InSc4N5 (110) surface in I4/mmm, 4.5 Å slab; r2SCAN; average nearest-neighbor distance: 2.146 angstrom; separation of the film's two opposite outermost atomic planes: 2.388 angstrom; shortest interatomic distance: 2.115 angstrom
Cd2Ba3Sb4 (010) surface in C2/m, 4.9 Å slab; PBE; average nearest-neighbor distance: 3.040 angstrom; separation of the film's two opposite outermost atomic planes: 2.880 angstrom; shortest interatomic distance: 2.831 angstrom
In3PAs2 (010) surface in Imm2, 6.4 Å slab; PBEsol; average nearest-neighbor distance: 2.581 angstrom; separation of the film's two opposite outermost atomic planes: 4.769 angstrom; shortest interatomic distance: 2.558 angstrom
NbTiO4 in I-4m2, (100) surface, 3.9 Å film; PBEsol; average nearest-neighbor distance: 1.866 angstrom; separation of the film's two opposite outermost atomic planes: 2.312 angstrom; shortest interatomic distance: 1.780 angstrom
InBP2, (11-20) slab, ~7 Å thick, indexed on the ordered crystal's axes, outermost P replaced by Sb; PBE; average nearest-neighbor distance: 2.158 angstrom; thickness d from the bottommost to the topmost atom: 7.301 angstrom; shortest interatomic distance between a substituted site and the remainder of the film: 2.275 angstrom
SnCuAg2 (010) surface in P21/m, 4.6 Å slab; PBEsol; average nearest-neighbor distance: 2.708 angstrom; separation of the film's two opposite outermost atomic planes: 2.445 angstrom; shortest interatomic distance: 2.613 angstrom
α-Rh2O3 (0001) surface, 4.7 Å slab; PBE; average nearest-neighbor distance: 1.953 angstrom; separation of the film's two opposite outermost atomic planes: 2.464 angstrom; shortest interatomic distance: 1.932 angstrom
orthorhombic NiGe in Pnma, (001) surface, 8.6 Å film; PBEsol; average nearest-neighbor distance: 2.331 angstrom; separation of the film's two opposite outermost atomic planes: 7.487 angstrom; shortest interatomic distance: 2.320 angstrom
InPdLi2 (110) surface in F-43m, 6.7 Å slab; PBEsol; average nearest-neighbor distance: 2.638 angstrom; separation of the film's two opposite outermost atomic planes: 4.606 angstrom; shortest interatomic distance: 2.507 angstrom
Al3Co, (111) film, about 11 Å thick, with Sb for the outermost Al; LDA; average nearest-neighbor distance: 2.530 angstrom; thickness d from the bottommost to the topmost atom: 9.718 angstrom; shortest interatomic distance between a substituted site and the remainder of the film: 2.788 angstrom
SnGe2N4 in P21/m; PBEsol; average nearest-neighbor distance: 1.866 angstrom; a-axis length: 8.269 angstrom; b: 3.190 angstrom; lattice parameter c: 8.338 angstrom; lattice angle β of the conventional cell: 119.0 deg; mean interatomic distance between tin and its 4 nearest neighbouring atoms: 2.018 angstrom
PdNiAlBi in Pmn21, (100) surface, 12.5 Å film; PBE; average nearest-neighbor distance: 2.543 angstrom; separation of the film's two opposite outermost atomic planes: 10.80 angstrom; shortest interatomic distance: 2.398 angstrom